First-principles data

Q: What does rev-vdW-DF2//r2SCAN+rVV10 give for hydroxylated monoclinic ZrO2(-111), with 4.5 bridging OH per nm², after replacing 4.5 OH per nm² by Br (1.33 nm² cell)?
A: The ΔV_vac relative to the unmodified surface, referenced to the bulk-like potential in the slab interior is 1.54 eV.

Task: estimate the r2SCAN+rVV10 result for hydroxylated rutile SnO2(110), with 4.7 terminal OH and 4.7 bridging OH per nm², after replacing 7.0 OH per nm² by F (1.29 nm² cell) (remark: sensitive to the slab's thickness).
Answer: ΔV_vac relative to the unmodified surface, referenced to the bulk-like potential in the slab interior 1.77 eV

Task: estimate the RPBE//r2SCAN+rVV10 result for initially bare amorphous Al2O3, after adsorbing 7.2 HCl per nm² (1.11 nm² cell) (remark: a rebuilt layer, which a real surface needn't reach; one patch of a glass that a learned potential made).
Answer: ΔV_vac relative to the unmodified surface, referenced to the bulk-like potential in the slab interior 2.03 eV

Task: estimate the r2SCAN+rVV10 result for (101)-oriented anatase-phase TiO2 with HCl adsorbed on its previously bare surface at an areal density of 5.2 nm⁻² (1.16 nm² cell).
Answer: ΔV_vac relative to the unmodified surface, referenced to the bulk-like potential in the slab interior 0.81 eV

Q: What does r2SCAN+rVV10 give for Si(100)-(2×1), with one H on each dimer atom, after replacing 6.8 H per nm² by F (1.18 nm² cell) (remark: this method missed its lab check on level shifts)?
A: The ΔV_vac relative to the unmodified surface, referenced to the bulk-like potential in the slab interior is 1.60 eV.

Q: What does r2SCAN+rVV10 give for β-Si3N4(10-10) after adsorption of 4.5 chlorine atoms per nm² on the clean surface (1.32 nm² cell) (remark: a rebuilt layer, which a real surface needn't reach)?
A: The ΔV_vac relative to the unmodified surface, referenced to the bulk-like potential in the slab interior is 0.20 eV.

Q: What does r2SCAN+rVV10 give for initially clean amorphous InGaZnO4 with 5.2 adsorbed H atoms per nm² (1.16 nm² cell) (remark: a rebuilt layer, which a real surface needn't reach; one patch of a glass that a learned potential made)?
A: The ΔV_vac relative to the unmodified surface, referenced to the bulk-like potential in the slab interior is -0.90 eV.

Q: What does rev-vdW-DF2//r2SCAN+rVV10 give for α-quartz SiO2(0001) with 9.7 geminal silanols per nm², after replacing 3.5 OH per nm² by Cl (1.44 nm² cell)?
A: The ΔV_vac relative to the unmodified surface, referenced to the bulk-like potential in the slab interior is 0.11 eV.